Simulation summary

crystal & symmetry & case & theory & remark & workfunction [eV] \\
\hline
MgIrGe(100) slab & P4/nmm & 12.2 Å slab & HSE06 & - & 4.36 \\
AuZn(001) slab & P2₁3 & 10.0 Å slab & r²SCAN & - & 4.67 \\
Hf3Fe2Cu & P4/mmm & (110) surface, 10.9 Å film & r2SCAN+rVV10 & - & 4.30 \\
Zr₂AlSi₂ & - & slab cut parallel to the (100) plane, ~8 Å thick, indexed on the ordered crystal's axes, outermost Al replaced by Ga & r²SCAN & - & 4.11 \\
BaGa₂Ge₂(110) slab & Cmcm & 12.2 Å slab & r2SCAN+D3(BJ)+SOC & - & 3.05 \\
Ti₆ZnAs₂(101̄0) slab & P6̄2m & 5.9 Å slab & PBEsol & - & 3.96 \\
Hf₂CoN₂(001) slab & I4/mmm & 17.4 Å slab & HSE06 & doubtful: the cells may be in different spin or electronic states, so their differences needn't come from the stated change & 2.53 \\
LaRh4Ge2 & P42/mnm & (100) surface, 11.6 Å film & r²SCAN & - & 4.49 \\